First-principles data

| Compound | Symmetry | System | Method | Result |
|---|---|---|---|---|
| Ta3Nb2CrC6 | P3m1 | Ni substituting for Cr, 1 in 4 | r2SCAN | density of electronic states g(E) within roughly 0.4 eV on either side of the Fermi level 0.311 states/eV per atom; spin polarisation in the vicinity of the Fermi level -3.43 %; max. atomic spin moment ms 2.233 Bohr magnetons |
| AgZrHf | I4mm, No. 107 | - | PBEsol | stiffness matrix element C13 104.7 GPa; stiffness matrix element C33 151.8 GPa; stiffness matrix element C44 74.15 GPa; VRH Poisson's ratio 0.317; isotropic aggregate VP 4.229 km s⁻¹; polycrystalline transverse sound velocity 2.188 km s⁻¹ |